r2SCAN+rVV10 predicts that CHF3 adsorbed on Si(100)-(2×1), with one H on each dimer atom (coverage 0.85 per nm², intact) has a nearest nonbonded approach of adsorbate F to surface Si of 3.42 Å, a largest change in C-F bond length on adsorption of 0.007 Å and a largest change in C-H bond length on adsorption of 0.000 Å.
r2SCAN+rVV10 predicts that adsorbed CH₂F₂ on alpha-quartz SiO₂(0001), 9.7 geminal SiOH/nm² (molecular adsorption, coverage 0.70 nm⁻²) has a nearest nonbonded approach of adsorbate F to surface Si of 3.21 Å, a largest change in C-F bond length on adsorption of 0.011 Å and a largest change in C-H bond length on adsorption of -0.002 Å.